Computed values

crystal & symmetry & system & theory & ionization energy [eV] \\
\hline
monoclinic InMgCuTe$_{3}$ & Cm & (010) face & r2SCAN meta-GGA & 5.06 \\
Cs2SnGe3O9 & P63/m & (10-10) surface & r2SCAN meta-GGA & 5.69 \\